Calculated properties

Ge₃Si₈Sn₉ (C2); r2SCAN meta-GGA; mean distance from Ge to its 4 nearest neighbours 2.598 Å; mean distance from Sn to its 4 nearest neighbours 2.627 Å
IGZO (R3m); r2SCAN meta-GGA; lattice constant a 3.319 Å; lattice constant c 25.80 Å
SSnTe (C2), neutral interstitial oxygen atom (Oᵢ), 36-atom cell; HISS; calculated widest gap near the Fermi level 2.092 eV; calculated gap between filled and empty levels 2.092 eV
Sc3SnO (Pm-3m), C substituting for O, 1 in 8; HSE06 hybrid DFT; density of states within about 0.4 eV of the Fermi level 0.731 states/eV per atom
Ga5NPAs3 (Cm), neutral H interstitial, 30-atom cell, from the pure elements; r2SCAN meta-GGA; formation energy -0.14 eV
Cd₅HgSSe₅ (R3), substitutional antimony impurity at the selenium site (SbSe) (site 2 of 3), 1 in 20; DFT-LDA; net spin moment of the cell 0.941 μB; largest spin moment on one atom 0.176 μB
HfS₃SeTa, substitutional iron impurity at the tantalum site (FeTa) in a sheet, 1 in 6; HSE06 hybrid DFT (remark: doubtful); work function 5.22 eV
Co₂Ni (I4₁/amd); MEAM (force field); volume 11.0 Å³/atom
In₄ScY₃, (110) surface slab, about 10 Å thick, with Zn for the outermost In; DFT (PBEsol); calculated band gap 0.00 eV
Pd₂SnSr₅ (Fmmm), neutral tin on the palladium site (SnPd), 32-atom cell, from the pure elements; DFT-LDA (remark: doubtful: it includes the strain energy of another functional's geometry); formation energy -0.42 eV
AlC₂Nb₄Si (P-6m2), substitutional indium impurity at the silicon site (InSi), 1 in 4; r2SCAN meta-GGA; density of states within about 0.4 eV of the Fermi level 0.386 states/eV per atom
As₄BeSn₂Zn (I-42m); DFT (PBEsol) (remark: doubtful: the gap is so narrow that the bands may be crossed or inverted); calculated band gap 0.10 eV
Pd4AuIn (C2/m), (100) surface, 12.6 Å film; MGGAC; density of states within about 0.2 eV of the Fermi level 0.427 states/eV per atom
ZrRu2Sn (P4/mmm), neutral O interstitial, 32-atom cell; r2SCAN+rVV10; calculated gap between filled and empty levels 0.000 eV
Cl₈K₃Pb₂ (P-1); MS1 (remark: doubtful: it includes the strain energy of another functional's geometry); formation energy -1.46 eV/atom
Cu₃PtRuTa (R3m); DFT (PBEsol); density 13.91 g/cm³; mean distance to the nearest neighbour 2.524 Å; lattice constant a 4.763 Å; lattice constant c 12.17 Å; mean distance from Cu to its 6 nearest neighbours 2.404 Å; mean distance from Pt to its 6 nearest neighbours 2.450 Å
vacancy-ordered double perovskite rubidium hexabromotitanate(IV), substitutional antimony impurity at the titanium site (SbTi), 1 in 4; DFT (PBEsol); net spin moment of the cell 0.946 μB; largest spin moment on one atom 0.162 μB
Pd4Ni, (001) film, about 9 Å thick ({100} on the underlying cubic axes); DFT (PBEsol); lattice constant a 2.716 Å; mean distance to the nearest neighbour 2.623 Å; height between the outermost atoms 7.307 Å
NTiZr (C2/m), (010)-oriented surface, 7.9 Å film; HSE06 hybrid DFT; work function 3.04 eV
NiPPd (P4/nmm), (100)-oriented surface, 7.1 Å film; DFT (PBEsol); surface energy 1.14 J/m2
PdRh₂Ru (R-3m), (11-20)-oriented surface, 6.7 Å film; DFT (PBEsol) (remark: doubtful); density of states within about 0.2 eV of the Fermi level 1.492 states/eV per atom
Mg₅Pt₂₀SnZn₁₄ (I4/m); HSE06 hybrid DFT (remark: doubtful); density of states within about 0.4 eV of the Fermi level 0.197 states/eV per atom
AuBaNiSn₂ (P4/nmm); DFT (PBEsol); volume 23.1 Å³/atom
ZrMnGe2 (P4/nmm); DFT-LDA (remark: doubtful: it includes the strain energy of another functional's geometry); formation energy -0.50 eV/atom
PdPt3Se8 (R-3); r2SCAN meta-GGA; bulk modulus 112 GPa
PdSi₃Sr (Fmm2); r2SCAN meta-GGA; calculated band gap 0.00 eV
C₄NbSiTa₂ (P3m1); r2SCAN meta-GGA; lattice constant a 3.296 Å; lattice constant c 11.21 Å; density 8.364 g/cm³; mean distance to the nearest neighbour 2.009 Å; shortest distance between two atoms 1.916 Å
NaTl2AlF6 (Fm-3m); DFT-LDA (remark: doubtful: it includes the strain energy of another functional's geometry); formation energy -2.88 eV/atom
Ca2Ag5Zn2 (P4/mmm), Au substituting for Zn, 1 in 8; r2SCAN+SOC (remark: doubtful: it includes the strain energy of another functional's geometry); substitution energy -0.56 eV
AlGaRb₂SSe₃ (P1); LAK; formation energy -1.26 eV/atom
O₈Pb₂TeU (P2₁/c), (001)-oriented surface, 7.9 Å film; DFT (PBEsol); ionization potential 5.96 eV
Mo₄Zr, (100) surface slab, about 7 Å thick ({210} on the underlying cubic axes); HSE06 hybrid DFT; density of states within about 0.2 eV of the Fermi level 0.639 states/eV per atom